Calculated properties

According to harmonic transition-state theory on r2SCAN+rVV10//rev-vdW-DF2, CH₃N(CH₃)CH₂CH(CH₂)O_ads → CH₃N(CH₃)CH₂CHCH₂_ads + O_ads on aluminum-terminated theta-phase CuAl₂(001) (remark: the same calculation in rev-vdW-DF2 missed its lab check on barriers; the surface itself rearranges) has a base-10 logarithm of the forward reaction rate constant in s⁻¹ at 200 °C of 9.2, a base-10 logarithm of the forward reaction rate constant in s⁻¹ at 300 °C of 9.9 and a base-10 logarithm of the forward reaction rate constant in s⁻¹ at 400 °C of 10.5.

According to LAK on r2SCAN geometries, an O atom (bonded to 1 In, 1 Ga and 2 Zn; 3.25 Å from the defect) at interstitial H (charge -1; as a hydroxyl; nearest metals In at 2.5 Å, Ga at 2.6 Å, Ga at 2.7 Å, In at 2.8 Å and Ga at 2.9 Å) in amorphous InGaZnO4 (remark: such values missed their lab check; a learned potential made the glass; metals trap two of the electrons, and in HSE06 such forms are almost never as stable as charge +1) has a ¹⁷O C_Q of 2.37 MHz.